{"compound": "AlRu", "space_group": "Pm-3m", "system": "step along [010] on the Al-ended (100) surface, single-height step on vicinal (401) with 11.9 Å wide terraces, no reconstruction, PBEsol lowest-energy edge at midpoint chemical potentials, minimum coordination number 6 at Al, 0.5 extra Al atoms per repeat unit with respect to the bulk and terraces", "method": "r²SCAN+rVV10 on rescaled PBEsol geometries", "remark": "this method missed its lab check", "step formation energy per period at chemical potentials midway between the elemental limits [meV]": 1045, "step energy per unit length at chemical potentials midway between the pure-element limits [meV/Å]": 350.5, "step formation energy per period in the Ru-rich limit (μ_Ru of pure Ru) [meV]": 1395, "step formation energy per period in the Al-rich limit (μ_Al of pure Al) [meV]": 694}
{"compound": "the gas-phase dissociative electron attachment e⁻ + V(O)H3 → VH3 + O⁻", "method": "CCSD(T)//ωB97X-D3(BJ)", "remark": "not checked against measurements; some of this molecule's thresholds have a large triples correction", "0 K thermochemical limit for the reaction [eV]": 5.25}
{"compound": "(Be, Ge)-codoped w-AlN with Be on 8.33% and Ge on 8.33% of cation sites", "system": "unstressed single-domain crystal, disorder represented by a single Al40Be4Ge4N48 quasirandom cell", "method": "PBEsol", "remark": "not checked against measurements", "elastic constant C11 [GPa]": 374, "elastic constant C12 [GPa]": 132, "elastic constant C13 [GPa]": 104, "elastic constant C33 [GPa]": 348, "elastic constant C44 [GPa]": 110}
{"compound": "GaInZnO4", "space_group": "R3m", "system": "substitutional platinum impurity at the indium site (Pt_{In}), ordered approximant, 1e20 defects/cc, each with charge +1, excl. free-carrier scattering, directional avg.", "method": "r²SCAN + T-matrix and Boltzmann transport", "remark": "this method missed its lab check on dopants that give free carriers; the defect's scattering is probably a little low; the real, disordered material conducts heat much less well", "phonon thermal conductivity at 300 K with defect-induced force-constant changes but no mass difference [W/m·K]": 22.8}
{"compound": "wurtzite Al0.75Sc0.25N with silicon substituted on 6.25% of cation sites and a compensating cation-vacancy concentration of 2.08% of cation sites", "system": "(0001) film, +2% epitaxial strain, one Al32Sc12Si3N48 SQS supercell", "method": "LDA", "remark": "the same calculation in r2SCAN+rVV10 missed its lab check", "in-plane optical dielectric constant (perpendicular to c)": 5.20, "εzz^∞ (z ∥ c)": 5.50}
{"compound": "the reaction Mo(CO)5* → Mo(CO)4* + CO* on Mo(111)", "method": "harmonic transition-state theory on optB88-vdW//rev-vdW-DF2", "remark": "the same calculation in rev-vdW-DF2 missed its lab check on barriers", "lg(k_fwd/s⁻¹) at 200 °C": 11.7, "lg(k_fwd/s⁻¹) at 300 °C": 11.9, "lg(k_fwd/s⁻¹) at 400 °C": 12.0, "log10(k_rev/s⁻¹) at 300 °C, per site at unit coverages": 3.3}
{"compound": "AlPt", "space_group": "P213", "system": "free-standing 0.49 nm thick (100) film, 4 atomic layers, both surfaces Al/Pt-terminated and cut 0.92 Å above the next Al/Pt plane, T = 300 K, transport along the higher-conductivity in-plane <100> direction", "method": "PBEsol + non-self-consistent spin-orbit coupling on rescaled r²SCAN geometries", "remark": "not checked against measurements", "ballistic conductance per unit width at E − EF = -0.2 eV [G₀/nm]": 5.08, "ballistic conductance per unit width at E − EF = -0.1 eV [G₀/nm]": 4.73, "ballistic conductance per unit width at E − EF = +0.1 eV [G₀/nm]": 3.95, "ballistic conductance per unit width at E − EF = +0.2 eV [G₀/nm]": 4.29}
{"compound": "Cu(SO4)(OH)²⁻ (aq)", "system": "linear, singlet, ligand bound by 1 sulfuryl O; ligand, in any protonation state: sulfate", "method": "B3LYP-D4/C-PCM with no outer waters", "bond length from Cu to the ligand's sulfuryl O [Å]": 1.880, "Cu–O(hydroxo) bond length [Å]": 1.846}
{"compound": "ScGe2", "space_group": "Cmcm", "system": "J ∥ [001] on (100), single crystal, Fuchs-Sondheimer-type diffuse surfaces with p = 0", "method": "r²SCAN + a Boltzmann size-effect model", "remark": "not checked against measurements; its bulk resistivity comes from a calculation that missed its lab check", "square-wire resistivity at 295 K and 5 nm linewidth [μΩ·cm]": 31.2, "square-wire resistivity at 295 K and 10 nm linewidth [μΩ·cm]": 21.8, "square-wire resistivity at 295 K and 20 nm linewidth [μΩ·cm]": 17.3}
{"compound": "amorphous multicomponent oxide with In, Ga and Zn cations in a mole ratio of 2:2:1", "system": "O atom (bonded to 3 In and 1 Ga; 3.63 Å from the defect) at interstitial H (charge -1; as a hydroxyl; nearest metals In at 2.6 Å, In at 2.6 Å, In at 2.8 Å, Zn at 3.1 Å and In at 3.2 Å)", "method": "HSE06 on r²SCAN geometries", "remark": "such values missed their lab check; a learned potential made the glass; metals trap two of the electrons, and in HSE06 such forms are almost never as stable as charge +1; includes a lasting rearrangement of the glass", "C_Q (e²qQ/h) of ¹⁷O [MHz]": 4.00}
{"compound": "layer of O adatoms on Si-terminated PtSi (011) (axes b < a < c)", "system": "simulation cell of 1.58 nm² in the surface plane", "method": "r²SCAN+rVV10//rev-vdW-DF2", "remark": "not checked against measurements; the surface itself rearranges; may be far too high, as forms that rebuild the surface were set aside", "mean formation energy per adsorbate at 7.6 per nm², against O2(g) [eV]": -3.11, "mean formation energy per adsorbate at 10.8 per nm², against O2(g) [eV]": -2.96}
{"compound": "amorphous multicomponent oxide with In, Ga and Zn cations in a mole ratio of 10:1:1", "system": "Ga atom (bonded to 4 O; 2.85 Å from the defect) at interstitial H (charge -1; as a hydroxyl; nearest metals In at 2.5 Å, In at 2.8 Å, In at 2.8 Å, Ga at 2.8 Å and Zn at 2.9 Å)", "method": "HSE06 on r²SCAN geometries", "remark": "such values missed their lab check; a learned potential made the glass; it may ionize in a larger cell; metals trap two of the electrons, and in HSE06 such forms are almost never as stable as charge +1; includes a lasting rearrangement of the glass; the sign means little, as η is near 1", "⁷¹Ga quadrupolar coupling constant C_Q [MHz]": -22.6}